Computed values

## Al$_{12}$Pt$_7$Sr$_2$ [P$\bar{6}$, no. 174], (11$\bar{2}$0) facet, slab: large
DFT-r2SCAN results
adsorption energy of C by r2SCAN: 3.065 eV

## D0a Ni$_3$Ta, (100) facet, NM calculation
DFT-r2SCAN results
surface energy: 2.5 J/m²

## Tl16Hg7RuTe16 [P1]
DFT-HSE06 results
calculated least direct gap: 0.91 eV

## In$_2$SbAs [P$\bar{4}$m2, no. 115], K interstitial defect (K$_\text{i}$)
a hydrogen-like model (on r2SCAN+rVV10's band mass) results
remark: a hydrogen-like estimate
defect's donor level, below the conduction-band bottom: 0.00 eV
defect's deepest level, from the nearer band edge: 0.00 eV